Simulation summary

crystal  space group  case  method  remark  result  observed
filled skutterudite LaFe₄P₁₂  -  -2.4% uniaxial strain along [111], other dimensions held  RPBE  -  density of states within about 0.4 eV of the Fermi energy 0.297 states/eV per atom  -
W₃MoSi₈  C2/m  -  SCAN  -  density of states within about 0.4 eV of the Fermi energy 0.093 states/eV per atom  -
WMoN₂  Imm2  -  SCAN  -  density of states within about 0.4 eV of the Fermi energy 0.514 states/eV per atom  -
manganese telluride  Cmcm  +1.2% uniaxial strain along [010]  DFT-PBEsol  -  density of states within about 0.4 eV of the Fermi energy 0.694 states/eV per atom; maximum spin magnetic moment on a single atom 3.396 Bohr magnetons; ΔE vs. the undeformed cell 0.485 meV per atom; σ (uniaxial, tension positive) 0.837 GPa  unstrained MnTe (NiAs type, P63/mmc): ordered moment = 5 μB (for Mn)
Re₂MoO₉  P4/mmm  +4.5% biaxial strain in the (110) plane  DFT-PBE  -  density of states within about 0.4 eV of the Fermi energy 0.186 states/eV per atom  -
CoNi₂Al₃  P4/mmm  +2% biaxial strain in the (001) plane, other dimensions held  DFT-r2SCAN  -  density of states within about 0.4 eV of the Fermi energy 0.417 states/eV per atom; spin polarization near the Fermi level 5.63 %; maximum spin magnetic moment on a single atom 0.774 Bohr magnetons  -
TiVO₄  Pnc2  -3% uniaxial strain along [001], other dimensions held  DFT-PBEsol  -  density of states within about 0.4 eV of the Fermi energy 0.417 states/eV per atom; spin polarization near the Fermi level 90.40 %; maximum spin magnetic moment on a single atom 0.929 Bohr magnetons; ΔE vs. the undeformed cell 11.13 meV per atom; σ (uniaxial, tension positive) -11.78 GPa  -
Hf4S5SeTe2  P3m1  at 2 GPa  PBE+D3(BJ)  -  density of states within about 0.4 eV of the Fermi energy 0.434 states/eV per atom  -
HfW₃C₂  P6₃/mmc  +1% biaxial strain in the (0001) plane  vdW-DF-cx  -  density of states within about 0.4 eV of the Fermi energy 0.751 states/eV per atom; ΔE vs. the undeformed cell 3.739 meV per atom; half-trace of the in-plane stress tensor (compression negative) 3.893 GPa  -
Ba₂Ti₂Fe₂As₄O  I4/mmm  +4.5% shear strain between [001] and [110]  DFT-PBEsol  -  density of states within about 0.4 eV of the Fermi energy 0.658 states/eV per atom; ΔE vs. the undeformed cell 5.492 meV per atom; stress in shear 2.046 GPa  -
HfSi5C4Ge2  Pmm2  -  DFT-PBEsol  doubtful: the average over energy may be far from the value at the Fermi level itself, and can even change the other way  density of states within about 0.4 eV of the Fermi energy 0.185 states/eV per atom  -
Ti₈CN₇  Cmmm  +2% biaxial strain in the (001) plane  DFT-r2SCAN  -  density of states within about 0.4 eV of the Fermi energy 0.404 states/eV per atom; ΔE vs. the undeformed cell 14.70 meV per atom; half-trace of the in-plane stress tensor (compression negative) 12.00 GPa  -
NbTiAl₁₀  P312  -  DFT-r2SCAN  -  density of states within about 0.4 eV of the Fermi energy 0.571 states/eV per atom  -
ZrTa₂Mo₃C₆  P2/m  +1.6% biaxial strain in the (001) plane  DFT-PBE  -  density of states within about 0.4 eV of the Fermi energy 0.428 states/eV per atom  -
TiWTa2  C2/m  C2/m order with 44% unlike pairs  DFT-PBE  -  density of states within about 0.4 eV of the Fermi energy 1.250 states/eV per atom  -
AuNiSn₂  P3m1  -  DFT-PBEsol  -  density of states within about 0.4 eV of the Fermi energy 0.406 states/eV per atom  -